DFT results

GGA-PBEsol predicts that the (110) surface of YHfIr2 (P4/mmm) (9.1 Å film) has a calculated band gap of 0.0 eV.